Relaxed structures from a DFT study of Zn on Hf's site near the interface of amorphous HfO2 on amorphous In3GaZn2O8

They can include metastable forms and reference structures, such as a clean host or a free molecule. Learned potentials proposed many of the starting structures, and made any amorphous part.

A periodic cell (Ga20Hf79In60O320Zn41, charge -1, net moment 1 μB), relaxed in HSE06:
520
Lattice="11 11 0 -11 11 0 0 0 26.6804" pbc="T T T"
In 1.679 9.253 0.217
O 4.326 5.766 0.305
O 4.337 16.771 0.327
In 1.71 20.242 0.283
O -5.974 11.04 0.539
O 5.003 11.048 0.537
O -7.532 8.287 0.707
O 3.447 8.291 0.695
Ga 0.829 15.063 0.744
Ga 0.806 4.091 0.769
O -0.508 5.407 0.929
In -1.372 12.804 0.93
O -0.49 16.388 0.906
In -1.379 1.828 0.955
O 0.39 7.795 1.094
Zn -5.939 12.894 1.123
Zn 5.047 12.905 1.108
O 0.405 18.778 1.118
O -3.975 5.308 1.439
Zn -4.103 7.392 1.445
Zn 6.894 7.412 1.417
O -3.978 16.32 1.419
O -3.58 9.694 1.464
O 7.431 9.661 1.452
O -2.148 18.352 1.543
O -2.155 7.367 1.563
In -1.408 9.411 1.771
In -1.399 20.396 1.789
O 0.588 2.591 1.918
In 4.816 9.525 1.945
O 0.684 10.219 1.878
In 1.897 11.942 1.932
O 0.594 13.582 1.905
O 0.684 21.214 1.899
O 1.923 5.075 1.977
In -6.147 9.516 1.95
In -9.114 11.945 1.953
O 1.935 16.058 1.963
In 3.642 6.531 2.08
In 3.657 17.526 2.101
Zn -3.796 11.417 2.325
Zn 7.2 11.412 2.271
In -2.108 16.279 2.338
In -2.109 5.279 2.364
Ga 0.713 6.478 2.392
O 3.55 13.161 2.441
Zn -5.063 15.145 2.444
Ga 0.73 17.452 2.399
O -1.774 11.424 2.476
O 9.222 11.412 2.484
O -7.451 13.152 2.451
O -4.556 13.297 2.512
O 6.439 13.29 2.51
Zn 5.937 15.138 2.466
O 5.358 7.637 2.74
O -1.833 3.214 2.776
O -5.636 7.628 2.773
O -1.829 14.22 2.759
O -7.901 10.403 2.92
O 3.094 10.419 2.927
O 2.105 7.377 3.244
Zn 3.017 3.831 3.272
Zn 3.016 14.825 3.283
O 2.111 18.36 3.26
O 4.595 5.051 3.43
O 5.757 10.707 3.531
O 4.597 16.043 3.453
O -5.25 10.704 3.558
O -0.52 16.983 3.649
O -0.521 6.005 3.657
In 1.502 9.261 3.68
In 1.515 20.249 3.699
Zn 4.202 11.849 3.848
O -0.768 9.113 3.872
Zn -6.814 11.831 3.867
O -0.761 20.097 3.88
In 0.001 3.333 4.01
Zn 7.759 13.437 3.974
Zn -3.226 13.462 3.966
In -0.004 14.352 3.996
O -3.118 5.634 4.249
O -3.119 16.638 4.227
O 0.657 1.262 4.312
O 0.65 12.283 4.306
In -1.076 11.128 4.52
In 9.923 11.113 4.528
In -5.258 6.589 4.681
In 5.74 6.593 4.654
In -1.789 7.407 4.67
In -1.787 18.392 4.674
O 1.843 3.991 4.76
O 7.255 8.108 4.85
O 1.836 15.002 4.765
O -3.747 8.109 4.873
O -3.011 11.691 4.93
O 7.992 11.68 4.947
In -4.391 9.948 5.335
In 6.606 9.945 5.314
O -7.544 12.289 5.536
O 3.457 12.321 5.508
O -1.204 3.666 5.639
O -1.218 14.674 5.624
O 3.801 6.909 5.662
O -9.177 9.312 5.747
O 1.814 9.298 5.729
O -3.951 14.112 5.673
O 7.055 14.101 5.687
O 3.803 17.912 5.684
Ga -2.925 15.67 5.844
Ga -2.918 4.657 5.857
In 2.589 5.257 6.226
In 2.588 16.256 6.242
O -6.275 9.702 6.345
O 4.711 9.711 6.306
In -9.484 12.069 6.271
In 1.512 12.105 6.254
O -4.697 16.535 6.346
O -4.689 5.524 6.367
Ga -7.676 8.474 6.529
Ga 3.319 8.473 6.502
O -0.372 11.019 6.525
O 10.624 11.009 6.537
O -1.115 18.921 6.549
O -1.115 7.909 6.552
Ga 4.242 11.406 6.917
In -3.383 12.444 6.939
Zn -5.496 14.607 6.884
Zn 5.502 14.603 6.909
Zn 0.295 9.162 6.978
Ga -6.747 11.396 6.959
In 7.609 12.425 6.955
Zn 0.304 20.152 7.002
O -3.564 10.379 7.204
O 7.403 10.362 7.201
O -5.437 12.583 7.405
O 5.552 12.576 7.403
O -2.189 16.32 7.427
O 3.83 4.268 7.5
O -2.182 5.289 7.451
O 1.009 5.489 7.49
O 3.833 15.283 7.525
O 1.001 16.497 7.493
In -0.432 3.945 7.668
In -0.448 14.956 7.656
O 0.841 2.221 7.924
Ga -1.852 7.018 7.941
O -8.275 11.255 7.943
O 2.717 11.269 7.903
O 0.843 13.24 7.91
Ga -1.85 18.04 7.947
O -1.933 2.296 8.073
O -1.929 13.301 8.058
Zn -4.654 6.051 8.195
O 2.795 8.104 8.233
Zn -4.639 17.061 8.173
O 2.772 19.105 8.248
In -0.713 11.577 8.567
In 10.283 11.562 8.582
O -3.459 7.54 8.734
O 7.537 7.551 8.739
O -4.666 15.097 8.811
O 6.33 15.083 8.829
O 0.462 9.757 8.862
O 0.458 20.754 8.885
Zn 1.468 6.707 8.982
Zn 1.465 17.699 9.004
In -3.946 9.636 9.085
In 7.018 9.651 9.089
O -0.593 7.004 9.289
O -0.587 18.025 9.291
Zn -5.547 12.347 9.427
Zn 5.423 12.318 9.422
Zn -8.871 12.91 9.366
Zn 2.122 12.939 9.362
In 2.606 9.777 9.522
In 4.307 4.463 9.551
In -8.421 9.753 9.569
O -5.91 10.418 9.553
O 5.003 10.389 9.569
In 4.293 15.474 9.588
O 9.02 10.038 9.732
O -1.967 10.059 9.745
O 7.289 12.248 9.742
In -2.985 3.343 9.764
O -0.973 4.217 9.793
O 5.265 6.423 9.833
O -3.691 12.337 9.784
In -2.985 14.387 9.793
O -0.998 15.234 9.757
O -5.737 6.422 9.859
O -7.016 13.45 9.889
O 3.989 13.453 9.881
O 2.658 5.644 10.252
Ga -0.504 8.793 10.259
O 2.652 16.671 10.275
Ga -0.515 19.798 10.296
O -0.584 1.183 10.533
O -0.569 12.217 10.512
O 1.321 8.026 10.708
O 2.315 11.44 10.729
Ga -1.203 5.888 10.781
O -8.694 11.442 10.759
Ga -1.201 16.904 10.774
O 1.311 19.048 10.772
In -4.004 7.039 11.011
In 7 7.052 11.006
In 3.767 7.175 11.137
O 6.625 9.068 11.15
O 1.651 2.955 11.193
O -2.992 5.253 11.175
O -4.324 9.061 11.162
O 1.678 13.973 11.169
O -2.992 16.27 11.188
In 3.768 18.18 11.198
O -1.837 7.648 11.321
In -2.457 11.621 11.275
In 8.517 11.554 11.268
O -1.848 18.66 11.331
O 3.56 9.142 11.537
O -7.38 9.166 11.472
Ga -5.798 10.128 11.513
Ga 5.149 10.127 11.541
In -0.389 3.013 11.586
In -0.359 14.052 11.572
O -2.485 2.687 11.783
Zn 0.759 11.376 11.831
O -2.443 13.745 11.84
Zn -10.253 11.352 11.861
In -7.439 12.899 11.927
In 3.558 12.93 11.916
In 2.04 4.769 12.115
O -0.204 9.679 12.076
O -6.943 15.048 12.114
O 4.058 15.088 12.091
O -0.104 16.209 12.094
O -0.24 20.689 12.103
O -0.127 5.215 12.167
O -5.565 11.876 12.226
O 5.419 11.881 12.225
In 2.018 15.803 12.151
O 5.385 6.746 12.544
O -5.561 6.749 12.581
In 1.313 8.315 12.787
Zn -2.958 4.195 12.913
In 1.201 19.233 12.872
O -2.932 10.695 13.022
O 8.041 10.679 13.043
Zn -2.848 15.278 12.986
In -1.89 8.79 13.071
O -0.142 12.505 13.142
In -1.89 19.749 13.14
O -0.158 1.511 13.17
O 2.582 6.584 13.167
O 2.681 17.646 13.157
Ga 5 5.081 13.265
Ga 4.982 16.094 13.281
O -8.351 12.008 13.596
O 2.64 12.012 13.561
O -5.788 9.848 13.676
O 5.196 9.854 13.672
O -4.553 15.142 13.822
O 6.391 15.084 13.821
O -0.312 7.48 13.85
O 1.307 14.929 13.941
O 1.241 3.937 13.958
Zn 5.839 8.041 13.997
O -0.377 18.527 13.986
O 7.677 7.708 14.106
O -3.271 7.766 14.124
Zn -5.144 8.041 14.054
Hf -4.629 11.41 14.2
Hf 6.369 11.405 14.21
Zn -0.001 16.585 14.227
Zn -7.609 10.343 14.348
Zn 3.362 10.367 14.33
O -1.808 4.603 14.418
Hf -0.03 5.576 14.37
O 2.244 8.75 14.649
Hf 1.224 13.097 14.635
O -1.815 15.806 14.569
Hf 1.208 2.037 14.69
Zn -1.166 11.688 14.673
Zn 9.797 11.759 14.717
O 2.214 19.777 14.703
O 4.318 5.295 14.992
O 4.314 16.289 15.016
O -5.739 12.948 15.096
O 5.224 12.927 15.115
Hf 3.133 6.985 15.344
Hf 3.1 17.959 15.336
O 0.481 10.873 15.371
O -10.471 11.01 15.422
O -2.906 11.505 15.361
O 8.088 11.463 15.407
Zn -2.668 17.618 15.498
Zn -2.706 6.732 15.581
O -0.536 13.396 15.627
O -0.548 2.469 15.669
O -6.144 7.991 15.729
O 4.874 7.981 15.698
O 1.48 5.916 15.825
Hf -5.14 14.939 15.785
Hf 5.823 14.886 15.79
O 1.411 16.999 15.859
O -5.113 10.771 16.193
O 5.871 10.76 16.177
O 2.473 13.344 16.236
O -8.511 13.374 16.238
O -0.994 5.953 16.259
O -7.816 10.702 16.333
O 3.134 10.698 16.291
Hf -1.747 3.884 16.444
O -4.021 5.435 16.389
O 7.488 13.811 16.418
O -3.442 13.887 16.39
Hf -1.624 14.867 16.372
O -4.148 16.538 16.433
Hf -9.611 9.743 16.65
Hf 1.367 9.738 16.677
Hf -6.63 12.246 16.818
Hf 4.341 12.195 16.846
O -1.264 17.008 16.804
O -3.378 7.946 17.079
O 7.632 7.999 17.062
Hf 5.82 8.961 17.191
O 2.497 7.813 17.288
Hf -5.186 8.975 17.273
Hf 7.814 11.92 17.344
Hf -3.171 11.961 17.28
O -6.324 14.422 17.348
O 2.552 18.848 17.329
O -0.196 8.284 17.354
O 4.626 14.418 17.357
O -0.131 19.339 17.374
O 0.147 4.12 17.606
Hf 0.651 6.415 17.65
O 0.195 15.092 17.583
O -1.509 10.711 17.657
O 9.525 10.688 17.669
Hf 0.625 17.414 17.661
Hf 2.02 3.303 17.921
Hf 2.082 14.318 17.903
O -2.349 4.65 18.239
O -2.305 15.71 18.178
O -1.741 2.061 18.287
Hf -3.913 6.025 18.349
Hf -1.946 8.823 18.317
O -5.015 12.32 18.283
O 5.951 12.281 18.317
O -1.744 13.106 18.281
Hf -3.967 17.135 18.343
Hf -1.915 19.807 18.313
O -5.689 7.349 18.432
O 5.335 7.402 18.459
O 4.505 9.905 18.534
O -3.746 10.069 18.518
O 7.252 10.062 18.537
O -9.601 10.627 18.5
O 1.289 10.699 18.473
O 2.199 5.171 18.715
O -6.409 9.819 18.743
O -7.598 12.882 18.687
O 3.379 12.87 18.682
O 2.204 16.2 18.731
O 0.909 2.115 19.091
O 0.917 13.149 19.131
Hf -0.439 0.53 19.24
Hf -7.483 8.071 19.2
Hf -0.532 11.558 19.265
O -4.867 15.746 19.33
O 6.013 15.793 19.344
Hf -0.926 3.656 19.44
Hf 3.602 8.166 19.394
Hf -5.761 14.001 19.419
O -0.3 5.873 19.517
O -2.64 7.196 19.488
Hf 5.252 13.987 19.451
Hf -0.833 14.669 19.453
O -2.616 18.199 19.493
O -0.292 16.832 19.553
O 1.516 7.718 19.768
O 1.46 18.717 19.755
O -0.883 9.432 19.914
Hf 5.91 10.704 20.04
O -0.934 20.495 19.995
Hf -8.351 11.575 20.082
Hf 2.494 11.668 20.081
Hf -4.746 10.997 20.158
O -4.187 13.267 20.505
O 6.831 13.424 20.527
Hf 1.546 5.78 20.629
O 3.655 6.565 20.636
O 3.664 17.634 20.643
O -1.084 1.875 20.731
O 2.707 9.711 20.748
O 4.52 12.038 20.727
O -1.121 12.999 20.72
O -2.277 15.465 20.677
Hf 1.551 16.782 20.651
O -2.242 4.473 20.761
O -8.024 9.591 20.765
O -6.421 12.058 20.765
O 5.066 9.043 20.911
O 0.533 3.974 21.017
O -10.205 11.124 20.997
O 0.628 11.182 21.012
Hf -1.699 6.346 21.14
O -3.013 10.879 21.069
O -6.649 14.719 21.131
O 4.291 14.694 21.139
O 0.544 14.995 21.06
Hf -1.681 17.317 21.131
Hf 0.671 9.07 21.212
Hf 0.774 20.053 21.224
O 7.32 10.628 21.409
O -5.156 9.6 21.659
O -8.638 12.934 21.651
O 2.309 12.908 21.716
O 0.107 6.968 21.893
Hf -3.495 14.449 21.943
O 0.123 17.982 21.899
Hf 7.477 14.494 22.005
Hf 0.411 2.137 22.059
O -2.971 7.614 22.087
Hf 0.341 13.131 22.097
O -2.929 18.602 22.09
Hf 4.422 5.522 22.221
Hf 4.4 16.509 22.206
O -4.589 5.212 22.386
O -4.556 16.187 22.375
O 2.281 5.65 22.522
Hf -3.031 9.573 22.539
O 2.29 16.653 22.536
Hf -6.949 9.209 22.645
Hf 3.892 9.152 22.594
O -0.914 9.385 22.743
Hf 8.243 9.514 22.659
Hf -6.853 13.192 22.659
Hf 4.152 13.154 22.652
O 1.95 8.569 22.84
O 2.024 19.575 22.834
O -0.737 20.413 22.793
O -2.109 16.351 23.043
O -2.144 5.375 23.077
O 4.212 11.039 23.12
O -6.958 11.133 23.181
O -4.806 13.345 23.214
O -2.146 2.63 23.298
O -6.177 7.355 23.255
O 4.802 7.384 23.262
O 6.181 13.357 23.268
O -2.138 13.639 23.271
O 4.058 4.085 23.619
O 4.046 15.061 23.629
O 0.645 0.688 23.726
O 0.565 11.655 23.703
O 0.406 3.248 23.802
Hf -3.742 6.606 23.794
Hf 1.339 6.86 23.814
O 0.41 14.234 23.825
Hf -3.702 17.57 23.787
Hf 1.379 17.898 23.816
O -2.486 10.91 24.177
O 8.63 10.909 24.248
O -3.798 8.633 24.289
O 7.323 8.627 24.26
O 3.193 12.818 24.547
Hf -1.31 4.224 24.551
Hf -0.589 10.22 24.596
O -7.781 12.949 24.631
Hf -1.283 15.228 24.554
Hf -3.485 12.715 24.671
Hf 7.527 12.703 24.678
Hf -0.463 21.266 24.683
O -7.156 9.229 24.825
O 3.743 9.209 24.844
O -0.064 5.901 24.915
O -4.91 11.23 24.936
O 6.139 11.176 24.948
O -0.04 16.921 24.899
O -5.232 5.814 25.014
O 5.781 5.824 24.99
O 2.81 6.307 25.029
O 2.828 17.325 25.047
O 0.537 8.504 25.206
O 0.614 19.525 25.242
Hf 1.149 1.943 25.268
Hf 4.126 11.124 25.263
Hf -6.908 11.177 25.286
Hf 1.143 12.864 25.261
O -2.972 3.5 25.509
O -2.584 6.231 25.475
O -2.966 14.518 25.484
O -2.545 17.221 25.454
Hf 3.828 4.314 25.59
Hf -6.485 7.397 25.586
Hf 4.489 7.39 25.574
Hf 3.834 15.344 25.594
Hf -3.742 9.898 26.057
Hf 7.319 9.881 26.057
O -0.202 11.541 26.144
O -0.168 0.599 26.183
O -0.421 3.142 26.213
O -1.746 9.15 26.183
O -0.413 14.11 26.206
O -1.677 20.151 26.208
O 2.13 3.549 26.297
Zn -4.251 4.688 26.315
Hf -0.989 7.122 26.344
O 2.151 14.501 26.263
Zn -4.255 15.689 26.302
O -5.736 14.195 26.407
O 5.253 14.189 26.388
Hf -0.952 18.111 26.352
O 6.036 8.317 26.541
O -8.645 11.303 26.51
O 2.351 11.303 26.491
O -4.98 8.317 26.617
O -3.057 11.963 26.599
O 7.946 11.955 26.633
